{"formula": "TiGeSi", "sg": "#22", "xc": "DFT (PBE)", "average volume per atom [Å³ per atom]": 15.2}
{"formula": "ordered Cd0.5Hg0.5S", "sg": "#31", "xc": "PET-MAD-S 1.6+D3(BJ) (machine-learned potential)", "average volume per atom [Å³ per atom]": 25.4}